3.4 O atoms per nm² between two CsCl-type NiAl(110) crystals, listed from the bottom up, close-packed rows parallel by r2SCAN (remark: an idealized interface) -> areal Bader charge density of the O -6.2 e/nm²